DFT results

Au2Pd (No. 71) by r2SCAN => bulk modulus 165 GPa
CuSbSe (No. 31) by r2SCAN => bulk modulus 73 GPa
N2ScV (No. 166) by r2SCAN => bulk modulus 240 GPa
Hg7MgTe8 (No. 115) by r2SCAN+rVV10 => bulk modulus 42 GPa
CdTe3Th4 (No. 229) by r2SCAN+rVV10 => bulk modulus 84 GPa
CrCuMnO4 (No. 74) by r2SCAN+U => bulk modulus 177 GPa
Bi2Cu3O6 (No. 166) by r2SCAN+U+rVV10 => bulk modulus 102 GPa
sodium aluminium hydride (NaAlH4) (No. 74) by r2SCAN => bulk modulus 14 GPa
Co2FeO6Sb (No. 146) by r2SCAN+U => bulk modulus 185 GPa
PtRh2Sn (No. 59) by r2SCAN => bulk modulus 219 GPa
LiPSSi (No. 29) by r2SCAN => bulk modulus 52 GPa
Ni5Sc (No. 191) by r2SCAN => bulk modulus 178 GPa
Cs2AgI (Fm-3m) by r2SCAN => bulk modulus 10 GPa
AsGeMn2 (No. 187) by r2SCAN => bulk modulus 69 GPa
GaIr2Ta (No. 139) by PBEsol => bulk modulus 280 GPa
Co3Cu5 (No. 166) by r2SCAN => bulk modulus 181 GPa
AsNiSc (No. 216) by r2SCAN => bulk modulus 127 GPa
COTeTh2 (No. 119) by r2SCAN => bulk modulus 79 GPa
CsMn2NaP2 (No. 129) by r2SCAN+rVV10 => bulk modulus 30 GPa
lithium zinc phosphide (LiZnP) (No. 194) by r2SCAN => bulk modulus 50 GPa
H6RuSr2 (No. 225) by r2SCAN => bulk modulus 53 GPa
Ir3O8Ti (No. 3) by r2SCAN => bulk modulus 258 GPa
BaLuO6RbTe (No. 216) by r2SCAN => bulk modulus 143 GPa
BeSiTh2 (No. 47) by r2SCAN => bulk modulus 84 GPa
Cu3Lu5O12 (No. 7) by r2SCAN+U => bulk modulus 152 GPa
AuC4Ta5 (No. 166) by r2SCAN => bulk modulus 278 GPa
copper chromate (CuCrO4) (No. 15) by r2SCAN+U => bulk modulus 52 GPa
Al2BiAs (I-42d) by r2SCAN+rVV10 => bulk modulus 60 GPa
MgN8ScTi3V3 (No. 8) by r2SCAN => bulk modulus 249 GPa
H6SrTh2 (No. 129) by r2SCAN => bulk modulus 66 GPa
Pd3TiS4 (Pm-3n) by PBEsol => bulk modulus 128 GPa
Li3MnN2 (No. 72) by r2SCAN => bulk modulus 85 GPa